DFT results

Al2BInN4 in No. 111, neutral missing indium atom (VIn), 32-atom simulation cell, with respect to the elemental phases | PBEsol | formation energy: 4.32 eV
InSiTe3 in No. 162, lutetium incorporated on the indium sublattice (LuIn), 1 of 6 replaced | HISS | calculated largest spacing between adjacent energy levels near the Fermi level: 1.162 eV | calculated occupied-unoccupied gap: 1.162 eV
ScW in No. 129, (101) facet, thickness t = 11.8 Å | HISS | calculated band gap: 0.00 eV
GeMn2Se4 in No. 121, (101) facet, thickness t = 10.1 Å | HSE06 (remark: not the ground state) | largest on-site spin moment: 4.513 μB
BaCu2Ge2Y in No. 164, neutral barium on the yttrium site (BaY), 24-atom simulation cell, with respect to the elemental phases | PBEsol | formation energy: 2.62 eV
MnNa2Se4Si in No. 81, neutral missing sodium atom (VNa) (site 1 of 3), calculated in a cell of 32 atoms | HISS | calculated largest spacing between adjacent energy levels near the Fermi level: 3.131 eV | calculated occupied-unoccupied gap: 0.000 eV | M_tot per cell: 1 μB | largest on-site spin moment: 4.586 μB
Al3W in No. 25, neutral missing tungsten atom (VW), supercell of 32 atoms, under tungsten-rich conditions | mBEEF (remark: doubtful: it includes the strain energy of another functional's geometry) | formation energy: 1.53 eV
Pd2Ni in C2/m, Au substituting for Pd (12-fold site), 1 in 24 | PBEsol | a: 10.20 Å | cell length b: 2.717 Å | cell length c: 6.071 Å | mean dopant-site bond length (CN = 12): 2.722 Å | relative variation of the volume per atom: 0.483 %